DFT results

monoclinic Ra₂ZnBi₂ (space group C2/c), neutral vacant radium site (Va_Ra), 30-atom cell, chemical potentials of the pure elements by DFT (PBEsol) => formation energy 3.2 eV
Zr3GaC2 (space group P63/mmc), neutral Zr interstitial, 36-atom cell, from the pure elements by DFT (PBEsol) => formation energy 0.5 eV